Calculated properties

Calculations on Zr at the Sc position (ZrSc) in Sc$_{2}$SrF$_{8}$ in No. 12 with r²SCAN with HSE06 band edges (remark: further charges may be stable) yield a transition level above valence band (+1/0) of 6.86 eV and a transition level below conduction band (+1/0) of 1.25 eV. With DFT-r2SCAN, we obtain for the (102) stannite copper magnesium tin sulfide surface (Cu$_{2}$MgSnS$_{4}$-terminated, with Cu$_{2}$MgSnS$_{4}$ beneath) a surface energy of 0.60 J/m². Calculations on the (101) InBaP surface in No. 62 (terminated by Ba (out of BaP), with P (out of BaP) and Ba beneath) with r²SCAN+rVV10 yield an outer atoms move out from slab middle (Ba) of -0.11 Å. Calculations on N at the O position (NO) in β-zinc oxalate (4e (0.2, 0.2, 0.82), under optimal growth conditions for forming this defect) with r²SCAN with HSE06 band edges (remark: further charges may be stable) yield a formation energy with Fermi level at valence band top (charge 0) of 3.21 eV and a formation energy with Fermi level at valence band top (charge -1) of 5.05 eV. Calculations on Si at the B position (SiB) in cristobalite-type boron arsenate with DFT-HSE06 yield a transition level above valence band (+1/-1) of 4.88 eV and a transition level below conduction band (+1/-1) of 1.98 eV. Calculations on a random alloy of Ni1.5Co0.5GeO4 in Fd-3m with r²SCAN+U yield a volume of 10.1 Å³ per atom. With r²SCAN with HSE06 band edges, we obtain for N at the O position (NO) in orthorhombic calcium tin oxide (on the 8d position, fractional coordinates 0.2, 0.55, 0.7) a transition level above valence band (0/-1) of 2.62 eV and a transition level below conduction band (0/-1) of 1.57 eV. With DFT-r2SCAN, we obtain for the (111) γ-SnCu$_{3}$ surface in No. 225 (terminated by half a plane of Cu, with Cu and Sn beneath) a tensile surface stress averaged over directions of 1.3 N/m.